## rhombohedral LaAlO3 [R-3c]
r²SCAN+D4 results
low-frequency dielectric constant: 26.2
experiment: static permittivity 24 (rhombohedral perovskite, approximate value)

## NbBiBa2O6 [C2/m], +1.6% uniaxial strain along [001]
PBEsol results
low-frequency dielectric constant: 176.3